Simulation summary

crystal	system	method	remark	harmonic ΔG$_{ads}$ at 200 °C, 10 Pa [eV]	harmonic ΔG$_{ads}$ at 300 °C, 10 Pa [eV]	harmonic ΔG$_{ads}$ at 400 °C, 10 Pa [eV]
Al/Ni-terminated NiAl(110) slab with adsorbed Al(iPr-amd)(CH$_{3}$)$_{2}$	iPr-amd: N,N'-diisopropylacetamidinate	optB88-vdW//rev-vdW-DF2	the same calculation in rev-vdW-DF2 missed its lab check on binding energies	0.40	0.69	0.97
SiO adsorbed on the Ru (0001) facet	-	r²SCAN+rVV10//rev-vdW-DF2	the same calculation in rev-vdW-DF2 missed its lab check on binding energies	-2.07	-1.82	-1.58
SiCl$_{3}$N(CH$_{3}$)$_{2}$ on the silicon-terminated (021) surface of C49-phase TiSi$_{2}$ (lattice parameters a < c < b)	-	optB88-vdW//rev-vdW-DF2	the same calculation in rev-vdW-DF2 missed its lab check on binding energies	0.56	0.83	1.10
cyclo-C(CH$_{2}$)CHCHCHCH adsorption structure on Pt(111)	-	r²SCAN+rVV10//rev-vdW-DF2	the same calculation in rev-vdW-DF2 missed its lab check on binding energies	-2.51	-2.21	-1.91
HF on Al-terminated RuAl(100)	-	r²SCAN+rVV10//rev-vdW-DF2	the same calculation in rev-vdW-DF2 missed its lab check on binding energies; some starts fell apart, so it may be short-lived	0.60	0.80	0.99
HCN adsorbed on the Si-terminated (10$\bar{1}$1) surface of hexagonal MoSi$_{2}$	-	optB88-vdW//rev-vdW-DF2	the same calculation in rev-vdW-DF2 missed its lab check on binding energies	-0.71	-0.44	-0.17
SiH$_{2}$F$_{2}$ adsorbed on RhSi(011) (MnP type, b < a < c setting) with Si termination	-	r²SCAN+rVV10//rev-vdW-DF2	the same calculation in rev-vdW-DF2 missed its lab check on binding energies; some starts fell apart, so it may be short-lived	0.50	0.74	0.98
CpH adsorbed on Al-terminated θ-CuAl2(001)	-	RPBE//rev-vdW-DF2	the same calculation in rev-vdW-DF2 missed its lab check on binding energies	0.75	1.02	1.30
[CH3][N]1[SiH]2[N]([CH3])[C]12[CH3] adsorbed on Ir(111)	-	rev-vdW-DF2	this method missed its lab check on binding energies; a pose with a barely broken bond is lower; some starts fell apart, so it may be short-lived	-2.29	-1.94	-1.59
CH$_{3}$ adsorbed on the Rh (111) facet	-	r²SCAN+rVV10//rev-vdW-DF2	the same calculation in rev-vdW-DF2 missed its lab check on binding energies; the slab's lower magnetic state isn't used	-0.94	-0.70	-0.46
HF adsorbed on the (010) surface of NiSi with mixed Ni/Si termination (lattice parameters b < a < c)	-	r²SCAN+rVV10//rev-vdW-DF2	the same calculation in rev-vdW-DF2 missed its lab check on binding energies	0.64	0.83	1.01
C$_{2}$H$_{2}$/RhAl(110) with mixed Al/Rh termination	-	r²SCAN+rVV10//rev-vdW-DF2	the same calculation in rev-vdW-DF2 missed its lab check on binding energies	-1.41	-1.15	-0.90